Compound, Symmetry, Case, Functional, Remark, Result, experiment
GeSiO4, P21/c, +1% uniaxial strain along [001], PBE, -, mean electron mass 0.33 m_e, -
trigonal Cu3In, P-3m1, at 4 GPa, LDA, -, lattice constant a 2.766 Å; lattice constant c 8.113 Å; density 9.438 g/cm³; mean distance to the nearest neighbour 2.511 Å; shortest distance from Cu to its first shell of neighbours 2.439 Å; longest distance from Cu to its first shell of neighbours 2.766 Å, -
Ga2AlSb3, Imm2, -, vdW-DF-cx, -, volume 29.7 Å³/atom, -
trigonal ordered Cd0.2Zn0.8S, P3m1, +2% biaxial strain in the (0001) plane, PBEsol, -, "hole mass (harmonic mean over directions) 0.606 m_e; energy relative to the unstrained cell 6.076 meV/atom; mean in-plane stress, positive in tension 2.546 GPa", -
hexagonal Fe2SbTe, P-6m2, "+1.6% uniaxial strain along [0001], other dimensions held", r2SCAN, -, net moment 0.95 μB/atom, -
orthorhombic tin dioxide, Imma, -, PBEsol, -, density 3.854 g/cm³; mean distance to the nearest neighbour 1.973 Å; lattice constant a 4.018 Å; lattice constant b 12.86 Å; lattice constant c 10.05 Å; mean distance from the Sn site to its 4 nearest neighbours 2.005 Å, "SnO2 (tetragonal, P42/mnm): density = 7 g/cm³"
orthorhombic ordered In0.5Ga0.5Te, I222, -, vdW-DF, -, computed smallest direct gap 0.521 eV, -
orthorhombic ordered Sn0.5Si0.5O2, Cmmm, -, revPBE, -, computed smallest direct gap 2.212 eV, -
tetragonal ordered Ga0.75Al0.25, P4/mmm, -, PBE, -, density 5.415 g/cm³; mean distance to the nearest neighbour 2.905 Å; lattice constant a 2.985 Å; lattice constant c 8.126 Å; mean distance from the Ga site to its 12 nearest neighbours 2.959 Å, -
orthorhombic ordered Zr0.5Ti0.5GeSi, F222, -, rSCAN, -, computed band gap 0.00 eV, -
rock-salt HfN, Fm-3m, -, WC, -, density of states within about 0.2 eV of the Fermi level 0.305 states/eV per atom; mean Fermi velocity 10.85 10⁵ m/s, -
cubic lithium monosilicide, Fd-3m, -, PBEsol, -, density 1.979 g/cm³; lattice constant a 6.172 Å; mean distance from the Si site to its 8 nearest neighbours 2.672 Å, LiSi (I41/a): density = 1.852 g/cm³
trigonal ordered Si0.5Ge0.5, P3m1, -0.75% uniaxial strain along [0001], SCAN, -, "energy relative to the unstrained cell 0.766 meV/atom; uniaxial stress, positive in tension -1.569 GPa", -
hexagonal TiNbCo6, P-6m2, -, optB86b-vdW, doubtful, energy of formation -0.25 eV/atom, -
Ge3Si3N8, Pm, -1% biaxial strain in the (001) plane, HSE06@PBE, -, computed smallest direct gap 4.602 eV, -
TiMoS2Se2, P3m1, -1% uniaxial strain along [1-100], PBE+D3(BJ), doubtful, density of states within about 0.2 eV of the Fermi level 0.217 states/eV per atom, -